First-principles data

crystal; symmetry; theory; hole conductivity effective mass (directional harmonic mean) [m0]
GaAl₂B₃N₆; Amm2; DFT (LDA); 0.895